PBEsol+D3(BJ) predicts that rh-In2O3 has a minimum optical phonon frequency ω_min at the Γ point (imaginary modes negative) of 121.2 cm⁻¹.
DFT (r2SCAN) gives Co5 Ge3 Ni3 Si1 (P3m1) a DOS near E_F (about ±0.4 eV) of 0.652 states/eV per atom, a spin polarization near the Fermi level of -28.77 % and a maximum local spin moment of 1.203 μB.
GFN1-xTB (tight binding) predicts that Mo1 S1 Se1 (P63mc) (+1.6% [1-100] uniaxial strain) (remark: doubtful: it relaxed to a cell whose proportions differ from the given one's by over 8%) has an average electron effective mass of 0.87 m_0.
SevenNet-l3i5 (machine-learned potential) predicts that Fe3 In1 O6 (R3) (+1% isotropic strain within the (0001) plane) has a cell volume per atom of 11 Å³ per atom.
GFN1-xTB (tight binding) predicts that Ge1 N4 Si2 (P21/m) has an average electron effective mass of 0.96 m_0.
DFT (r2SCAN) gives half-Heusler ScAuSn (F-43m) (+3% uniaxial strain along [001]) (remark: without LO-TO splitting) a highest phonon wavenumber at q = 0 (without LO–TO splitting) of 207 cm⁻¹.
DFT (LDA) predicts that rock-salt AlAs (Fm-3m) has a DOS near E_F (about ±0.2 eV) of 0.400 states/eV per atom, an average v_F of 7.634 10⁵ m/s and a total energy per atom referenced to the wurtzite (B4) structure of 208.8 meV/atom.
MACE-MPA-0 (machine-learned potential) gives ordered SrHf0.5Zr0.5O3 (P4/mmm) a cell volume per atom of 14 Å³ per atom.